First-principles data

1. Ba₃SnN in P6₃/mmc, neutral V_Ba, 30 atoms per supercell, pure elements as reference: PBEsol defect formation energy 2.7 eV
2. Cd₇HgS₇Se in Cm, neutral V_S (site 4 of 5), 32 atoms per supercell, pure elements as reference: PBEsol defect formation energy 2.7 eV
3. Sr2AgZn in P4/mmm, neutral Zn vacancy, 32-atom cell, from the pure elements: MACE-MPA-0 (machine-learned potential) defect formation energy 0.5 eV
4. Mn₂GeI₆ in P3̄1m, neutral Mn_I, 27 atoms per supercell, pure elements as reference: rVV10 (remark: not the ground state) defect formation energy 3.6 eV
5. ZrCuGaS₃ in Cmcm, neutral S_Cu, 36 atoms per supercell, pure elements as reference: HSE06 (remark: doubtful: it includes the strain energy of another functional's geometry) defect formation energy 2.2 eV
6. AuGaSe₂ in Cc, neutral V_Se (site 2 of 2), 32 atoms per supercell, pure elements as reference: HSE06 (remark: doubtful: it includes the strain energy of another functional's geometry) defect formation energy 1.7 eV
7. Y5CS5 in P-1, neutral C interstitial, 33-atom cell, from the pure elements: r2SCAN+SOC (remark: doubtful: it includes the strain energy of another functional's geometry) defect formation energy -0.4 eV
8. MoMn₂Al in Fm3̄m, neutral Mn_Mo, 32 atoms per supercell, pure elements as reference: r2SCAN (remark: doubtful: the run may have ended in a false, metastable or unconverged electronic or spin state) defect formation energy 0.4 eV
9. PbSn₂HgTe₄ in P2/m, neutral Te_Sn (site 1 of 2), 32 atoms per supercell, pure elements as reference: MACE-MPA-0 (machine-learned potential) defect formation energy 0.7 eV
10. PdGa₅ in I4/mcm, neutral Ga_Pd, 24-atom simulation cell, Pd-rich chemical potentials: BEEF-vdW (remark: doubtful: it includes the strain energy of another functional's geometry) defect formation energy 2.5 eV
11. ordered Sr₀.₂Ca₀.₈S in C2/m, neutral V_Ca (site 2 of 2), 30 atoms per supercell, pure elements as reference: r2SCAN defect formation energy 8.2 eV
12. InGa₆P₇ in P1, neutral V_Ga (site 2 of 3), 28 atoms per supercell, pure elements as reference: r2SCAN+D4 defect formation energy 4.8 eV
13. NbWRuCo5 in Pmm2, neutral W-on-Ru antisite, 32-atom cell, from the pure elements: PET-MAD-S 1.6 (machine-learned potential) defect formation energy 0.8 eV
14. Y4SnPTe2 in P2/m, neutral Te vacancy (site 1 of 2), 32-atom cell, from the pure elements: r2SCAN+SOC (remark: doubtful: it includes the strain energy of another functional's geometry) defect formation energy 4.3 eV
15. Zr5Cu3 in P4/mmm, neutral H interstitial, 32-atom cell, Cu-rich: PBEsol (remark: doubtful: the cells may differ in a second way, such as a distortion that only some of them made, so their differences needn't come from the stated change) defect formation energy -0.8 eV
16. Mg₄Pd₂Sn₅ in P2/m, neutral Mgᵢ, 33 atoms per supercell, pure elements as reference: MS1 (remark: doubtful: it includes the strain energy of another functional's geometry) defect formation energy 0.8 eV